Simulation summary

Within DFT (r2SCAN), a neutral ruthenium vacancy (VRu) in cubic RuIr7 (Fm-3m) (supercell of 32 atoms) is found to have a D(E) averaged from about 0.4 eV below to about 0.4 eV above EF of 0.883 states/eV per atom.

Within MS2, Hf substituting for Ru in B2 VRu (Pm-3m) (25% Hf) is found to have a D(E) averaged from about 0.4 eV below to about 0.4 eV above EF of 0.778 states/eV per atom.

Within OFR2, Zr substituting for Ti in Ti2GaN (P63/mmc) (1 in 16) is found to have a D(E) averaged from about 0.4 eV below to about 0.4 eV above EF of 0.434 states/eV per atom.

Within hybrid DFT (HSE06), a cadmium atom occupying a gold lattice site (CdAu) in tetragonal Zr2AuAg (I4/mmm) (1 out of 8) is found to have a D(E) averaged from about 0.4 eV below to about 0.4 eV above EF of 0.835 states/eV per atom.

Within hybrid DFT (HSE06), rhombohedral TiW2Mo4Al (R-3m) is found to have a D(E) averaged from about 0.4 eV below to about 0.4 eV above EF of 0.644 states/eV per atom.

Within DFT (PBEsol), an oxygen atom occupying a nitrogen lattice site (ON) in orthorhombic Al4NPAs2 (Pmm2) (1 out of 4) is found to have a D(E) averaged from about 0.4 eV below to about 0.4 eV above EF of 0.090 states/eV per atom.

Pd substituting for Au in WPt6Au (P4/mmm) (1 in 4) was studied in MS-B86bl, where its D(E) averaged from about 0.4 eV below to about 0.4 eV above EF equals 0.756 states/eV per atom.

A neutral Sn vacancy in Zr5Sn3Si (P63/mcm) (36-atom cell) was studied in DFT (r2SCAN), where its D(E) averaged from about 0.4 eV below to about 0.4 eV above EF equals 0.623 states/eV per atom.

A neutral Ba vacancy (13-fold site) in Ba2SrMg (P4mm) (32-atom cell) was studied in mBEEF, where its D(E) averaged from about 0.4 eV below to about 0.4 eV above EF equals 1.298 states/eV per atom.

Within AM05, trigonal Hf3Zr3VBi2 (P31m) is found to have a D(E) averaged from about 0.4 eV below to about 0.4 eV above EF of 0.830 states/eV per atom.

Within HSE12s, Ge substituting for Ta (13-fold site) in Ta2Se (P4/nmm) (1 in 16) is found to have a D(E) averaged from about 0.4 eV below to about 0.4 eV above EF of 0.407 states/eV per atom.

Within rev-vdW-DF2, 1T-SiTe2 (remark: doubtful) is found to have a D(E) averaged from about 0.4 eV below to about 0.4 eV above EF of 0.431 states/eV per atom.

In substituting for Si in Zr3GeSi (C2/m) (1 in 6) was studied in DFT (r2SCAN), where its D(E) averaged from about 0.4 eV below to about 0.4 eV above EF equals 0.702 states/eV per atom.

Within HISS, B20 NiSi (P213) is found to have a D(E) averaged from about 0.4 eV below to about 0.4 eV above EF of 0.228 states/eV per atom.

A neutral magnesium vacancy (VMg) (next to 2 Mg and 6 Pd) in rhombohedral Mg4Pd3 (R-3) (supercell of 28 atoms) was studied in HISS, where its D(E) averaged from about 0.4 eV below to about 0.4 eV above EF equals 0.323 states/eV per atom.

rhombohedral CoPd2Ni4 (R3m) was studied in DFT (PBEsol), where its D(E) averaged from about 0.4 eV below to about 0.4 eV above EF equals 1.405 states/eV per atom, its degree of spin polarisation around EF equals -62.27 % and its largest atomic spin magnetic moment equals 1.841 Bohr magnetons.

trigonal Ba3Sc2TaO9 (P-3m1) was studied in DFT (r2SCAN), where its D(E) averaged from about 0.4 eV below to about 0.4 eV above EF equals 0.550 states/eV per atom.

Within HISS, hexagonal Ru5Ir (P-62m) is found to have a D(E) averaged from about 0.4 eV below to about 0.4 eV above EF of 0.629 states/eV per atom.

Within DFT (PBEsol), orthorhombic Ca2CoNiN2 (Pmmm) is found to have a D(E) averaged from about 0.4 eV below to about 0.4 eV above EF of 0.598 states/eV per atom.

Within DFT (PBEsol), a neutral H interstitial in VRuCoSi3 (R3m) (24-atom cell) is found to have a D(E) averaged from about 0.4 eV below to about 0.4 eV above EF of 0.552 states/eV per atom.

tetragonal AgSbH5F (I4mm) was studied in HLE17, where its D(E) averaged from about 0.4 eV below to about 0.4 eV above EF equals 0.055 states/eV per atom.

Within DFT (PBEsol), tetragonal Zr5Te4 (I4/m) is found to have a D(E) averaged from about 0.4 eV below to about 0.4 eV above EF of 0.647 states/eV per atom.

monoclinic LaY2Ni4Zn2 (C2/m) was studied in BEEF-vdW, where its D(E) averaged from about 0.4 eV below to about 0.4 eV above EF equals 0.700 states/eV per atom.

The neutral hydrogen interstitial (H(i)) in tetragonal CrPt6Au (P4/mmm) (supercell of 32 atoms) was studied in DFT (PBEsol), where its D(E) averaged from about 0.4 eV below to about 0.4 eV above EF equals 1.048 states/eV per atom, its degree of spin polarisation around EF equals 32.05 %, its net μ_spin per cell equals 8.117 Bohr magnetons and its largest atomic spin magnetic moment equals 2.191 Bohr magnetons.

Within hybrid DFT (HSE06), a neutral silicon-on-nickel antisite (SiNi) (next to 8 Ni and 2 Si) in monoclinic YNi11Si (C2/m) (supercell of 26 atoms) is found to have a D(E) averaged from about 0.4 eV below to about 0.4 eV above EF of 0.261 states/eV per atom, a degree of spin polarisation around EF of -3.37 %, a net μ_spin per cell of 13.41 Bohr magnetons and a largest atomic spin magnetic moment of 1.038 Bohr magnetons.

rhombohedral V3CrSnTe8 (R3m) was studied in r2SCAN+rVV10, where its D(E) averaged from about 0.4 eV below to about 0.4 eV above EF equals 0.312 states/eV per atom, its degree of spin polarisation around EF equals 63.97 % and its largest atomic spin magnetic moment equals 3.333 Bohr magnetons.

An arsenic atom occupying an oxygen lattice site (As(O)) (next to 1 Ti and 2 V) in tetragonal TiVO4 (I41md) (1 out of 24) was studied in hybrid DFT (HSE06), where its D(E) averaged from about 0.4 eV below to about 0.4 eV above EF equals 0.006 states/eV per atom, its net μ_spin per cell equals 9 Bohr magnetons and its largest atomic spin magnetic moment equals 1.587 Bohr magnetons.

tetragonal TiRh4ZnInGa (I-4m2) was studied in SG4, where its D(E) averaged from about 0.4 eV below to about 0.4 eV above EF equals 0.395 states/eV per atom.

A neutral tungsten-on-silicon antisite (WSi) (site 1 of 2) in rhombohedral WTi2Si2C5 (R3m) (supercell of 40 atoms) was studied in DFT (PBEsol) (remark: doubtful: the average over energy may be far from the value at the Fermi level itself, and can even change the other way), where its D(E) averaged from about 0.4 eV below to about 0.4 eV above EF equals 0.314 states/eV per atom.

An indium atom occupying an antimony lattice site (InSb) (3-fold site) in monoclinic Sb2AsS2 (C2/m) (1 out of 12) was studied in rVV10 (remark: doubtful: the average over energy may be far from the value at the Fermi level itself, and can even change the other way), where its D(E) averaged from about 0.4 eV below to about 0.4 eV above EF equals 0.062 states/eV per atom.

A neutral Al vacancy (site 2 of 2) in PdAl3 (Pnma) (32-atom cell) was studied in r2SCAN+SOC, where its D(E) averaged from about 0.4 eV below to about 0.4 eV above EF equals 0.291 states/eV per atom.

Sn substituting for Ga (4-fold site) in Sr2Au4AgGa3 (C222) (1 in 9) was studied in DFT (PBEsol), where its D(E) averaged from about 0.4 eV below to about 0.4 eV above EF equals 0.422 states/eV per atom.